## Bi2MgS4 in R-3m
r2SCAN+rVV10 results
cell volume per atom: 23.8 A^3/atom

## VMnRuGa intermetallic in P4mm, tetragonal
DFT (r2SCAN) results
Ga 4s orbital occupancy per atom: 1.1
occupied Ga 4s band center relative to the Fermi level: -7.83 eV
Ga 4p orbital occupancy per atom: 2.4
occupied Ga 4p band center relative to the Fermi level: -4.12 eV

## RhSbSe in Pca21, orthorhombic
DFT (r2SCAN) results
ΔEf: -0.64 eV per atom

## ScPd2Ga2Sn in P-3m1, 119Sn Mössbauer spectrum
DFT (r2SCAN) results
isomer shift (IS) at the Sn site relative to CaSnO3 or SnO2: 1.97 mm/s
nuclear quadrupole splitting of Sn: 0.93 mm/s
electric field gradient Vzz at Sn: -11.2 ×10²¹ V/m²
EFG asymmetry parameter η at the Sn site: 0.00